| Crystal | System | Theory | Remark | EIS − E(DB⁰) − E(H2, gas) [eV] | Apparent activation energy relative to the separated neutral dangling bond and gas-phase H2 [eV] | Energy of the separated products relative to the separated reactants [eV] |
|---|---|---|---|---|---|---|
| near-interface dangling-bond defect on a Si atom bonded to two other Si atoms and one O, in La-doped HfO2/SiO2 on (001) silicon | 0.5 Å into the Si from interface 1, the upper (001) face of Si against SiO2, total charge 0, reaction: Si• + H2 → Si-H + H | HSE06 | one path at one site in one model; the released atom ends up bonded, not free; may include a change elsewhere in the stack; this method missed its lab check | 0.02 | 0.94 | 0.89 |